{"compound": "orthorhombic CoCr3", "space_group": "Cmcm, No. 63", "method": "DFT (PBEsol)", "remark": "doubtful", "density [g/cm³]": 8.046, "mean distance to the nearest neighbour [Å]": 2.419, "lattice constant a [Å]": 5.590, "lattice constant b [Å]": 7.975, "lattice constant c [Å]": 3.980, "mean distance from the Co site to its 14 nearest neighbours [Å]": 2.593}
{"compound": "hexagonal MgSe2", "space_group": "P63/mmc, No. 194", "method": "r2SCAN+D3(BJ)", "remark": "doubtful: the cell's symmetry or starting geometry may have kept it from a lower structure", "density [g/cm³]": 4.499, "mean distance to the nearest neighbour [Å]": 2.691, "lattice constant a [Å]": 3.264, "lattice constant c [Å]": 14.59, "shortest distance from Mg to another atom [Å]": 2.691}
{"compound": "tetragonal Rh2MoMn", "space_group": "P4/mmm, No. 123", "method": "DFT (PBEsol)", "remark": "not the ground state", "density [g/cm³]": 10.84, "mean distance to the nearest neighbour [Å]": 2.649, "lattice constant a [Å]": 2.731, "lattice constant c [Å]": 21.98, "mean distance from the Mo site to its 12 nearest neighbours [Å]": 2.723}
{"compound": "orthorhombic zirconium disulfide (ZrS2)", "space_group": "Pmmn, No. 59", "method": "DFT (PBEsol)", "density [g/cm³]": 4.785, "mean distance to the nearest neighbour [Å]": 2.582, "lattice constant a [Å]": 4.008, "lattice constant b [Å]": 4.008, "lattice constant c [Å]": 6.712, "mean distance from the Zr site to its 9 nearest neighbours [Å]": 2.752, "experiment": "ZrS2 (P-3m1): density = 3.82 g/cm³ (pycnometry)"}
{"compound": "rhombohedral VRb3SeTe3", "space_group": "R3m, No. 160", "method": "r2SCAN meta-GGA", "density [g/cm³]": 3.906, "mean distance to the nearest neighbour [Å]": 2.763, "lattice constant a [Å]": 12.48, "lattice constant c [Å]": 7.272, "mean distance from the V site to its 4 nearest neighbours [Å]": 2.457}
{"compound": "D03-ordered triiron aluminide", "system": "[110] axis strained uniaxially by -0.75%", "method": "DFT (PBEsol)", "density [g/cm³]": 7.137, "mean distance to the nearest neighbour [Å]": 2.445, "shortest distance from Al to its first shell of neighbours [Å]": 2.446, "longest distance from Al to its first shell of neighbours [Å]": 2.453, "mean transverse strain [%]": 0.250, "experiment": "unstrained Fe3Al (Fm-3m): density = 6.72 g/cm³"}
{"compound": "tetragonal Ag8V", "space_group": "I4/mmm, No. 139", "method": "r2SCAN meta-GGA", "density [g/cm³]": 9.755, "mean distance to the nearest neighbour [Å]": 2.888, "lattice constant a [Å]": 8.698, "lattice constant c [Å]": 4.112, "mean distance from the Ag site to its 12 nearest neighbours [Å]": 2.903}
{"compound": "tetragonal Rh2Nb", "space_group": "I4/mmm, No. 139", "method": "r2SCAN meta-GGA", "density [g/cm³]": 10.97, "mean distance to the nearest neighbour [Å]": 2.754, "lattice constant a [Å]": 2.798, "lattice constant c [Å]": 11.55, "mean distance from the Nb site to its 12 nearest neighbours [Å]": 2.768}